DFT results

When Au3Pd5Rh [Imm2, No. 44] is calculated with r²SCAN, the density of states within about 0.4 eV of the Fermi level is 1.061 states/eV per atom, the spin polarisation near the Fermi level is -36.10 % and the largest spin moment on one atom is 1.240 μB.
We ran r²SCAN+SOC on a Bi_W center in hP12-WB2 [P6_3/mmc, No. 194] (substitution level 1/16) and found that its density of states within about 0.4 eV of the Fermi level is 0.274 states/eV per atom.
We ran HSEsol on Pt2CuAl [P4/mmm] and found that its density of states within about 0.4 eV of the Fermi level is 0.168 states/eV per atom.
When a Mn_Mg center (next to 10 Al and 2 Mg) in Al13Mg3 [Amm2, No. 38] (substitution level 1/6) is calculated with r²SCAN+rVV10, the density of states within about 0.4 eV of the Fermi level is 0.349 states/eV per atom, the spin polarisation near the Fermi level is -2.85 %, the net spin moment of the cell is 3.372 μB and the largest spin moment on one atom is 3.640 μB.
When Cr4Mo [I4/m, No. 87] is calculated with PBEsol (remark: doubtful: the average over energy may be far from the value at the Fermi level itself, and can even change the other way), the density of states within about 0.4 eV of the Fermi level is 0.792 states/eV per atom.
We ran r²SCAN+SOC on a W_Zr center (site 1 of 4) in MoZr4HfN6 [P3m1, No. 156] (substitution level 1/16) and found that its density of states within about 0.4 eV of the Fermi level is 0.327 states/eV per atom.
We ran OFR2 on C15 TaCo2 [Fd-3m] and found that its density of states within about 0.4 eV of the Fermi level is 1.441 states/eV per atom, its spin polarisation near the Fermi level is -16.93 % and its largest spin moment on one atom is 0.405 μB.
We ran r²SCAN on a neutral Ni vacancy in Y3Co7Ni2 [C2/m] (36-atom cell) and found that its density of states within about 0.4 eV of the Fermi level is 0.892 states/eV per atom, its spin polarisation near the Fermi level is -55.67 %, its net spin moment of the cell is 29.06 μB and its largest spin moment on one atom is 1.740 μB.
When Ta6Cr5Mn [Immm] is calculated with HISS, the density of states within about 0.4 eV of the Fermi level is 0.696 states/eV per atom.
We ran LDA on MoVSi2Ge2 [Aem2, No. 39] and found that its density of states within about 0.4 eV of the Fermi level is 0.330 states/eV per atom and its energy of mixing from VMoGe4 and VMoSi4 in the Cmme structure is 28.65 meV/atom.
When Nb4AlB [P4/mcc] is calculated with r²SCAN, the density of states within about 0.4 eV of the Fermi level is 0.537 states/eV per atom.
We ran WC on a neutral Mg-on-Pt antisite in SrMg2PtIn [I4mm] (25-atom cell) and found that its density of states within about 0.4 eV of the Fermi level is 0.543 states/eV per atom.
When In9Mg2Sr3 [C2/m, No. 12] is calculated with vdW-DF-cx, the density of states within about 0.4 eV of the Fermi level is 0.407 states/eV per atom.
We ran PBEsol on a neutral v_La center in SnRuLa [C2/m, No. 12] (36-atom supercell) and found that its density of states within about 0.4 eV of the Fermi level is 0.644 states/eV per atom.
We ran PBEsol on Pt2Mo3W3 [P-4m2, No. 115] and found that its density of states within about 0.4 eV of the Fermi level is 0.802 states/eV per atom.
When a P_Se center (next to 1 Hf and 2 Ti) in a sheet of VTi2HfSe8 (substitution level 1/16) is calculated with N12, the density of states within about 0.4 eV of the Fermi level is 0.540 states/eV per atom, the net spin moment of the cell is 0.000 μB and the largest spin moment on one atom is 0.000 μB.
We ran r²SCAN on Y4SnSiS2 [I-4m2] and found that its density of states within about 0.4 eV of the Fermi level is 0.217 states/eV per atom, its shear modulus (Hill average) is 48.38 GPa, its Young's modulus (Hill average) is 119.0 GPa, its energy of mixing from Y2SiS and Y2SnS in the I41/amd structure is 18.06 meV/atom, its Poisson's ratio (Hill average) is 0.229 and its longitudinal speed of sound in a polycrystal is 5.374 km/s.
When a Ni_Pt center (site 3 of 4) in Zn2Pt9Hf [P4/mmm, No. 123] (substitution level 1/18) is calculated with r²SCAN+rVV10, the density of states within about 0.4 eV of the Fermi level is 0.678 states/eV per atom.
When an O_P center (4-fold site) in Cu4LaP3 [P4/mmm, No. 123] (substitution level 1/12) is calculated with r²SCAN, the density of states within about 0.4 eV of the Fermi level is 0.342 states/eV per atom.
We ran LDA on NiNbHfSi2 [C2/m, No. 12] and found that its density of states within about 0.4 eV of the Fermi level is 0.512 states/eV per atom.
We ran r²SCAN on a Ga_Pd center in PdTa [P4/nmm, No. 129] (substitution level 1/16) and found that its density of states within about 0.4 eV of the Fermi level is 0.631 states/eV per atom.
We ran PBEsol on a neutral C_i center in Rh7Nb [Fm-3m, No. 225] (32-atom supercell) and found that its density of states within about 0.4 eV of the Fermi level is 1.012 states/eV per atom.
When Nb substituting for Zr in Y3Zr3TaN8 [R-3m] (1 in 12) is calculated with PBEsol, the density of states within about 0.4 eV of the Fermi level is 0.172 states/eV per atom.
When a neutral Mo vacancy (next to 2 Mo and 6 Nb) in Nb5W2Mo5 [C2/m] (36-atom cell) is calculated with PBEsol, the density of states within about 0.4 eV of the Fermi level is 0.689 states/eV per atom.